crystal  symmetry  case  theory  V/N [Å³/atom]
HfZrCl₈  P2, #3  (001) biaxial strain, ε = +0.75%  r2SCAN+D3(BJ)  27.4
Hg₂AsCl  P3m1, #156  -  PBE+D3(BJ)  26.8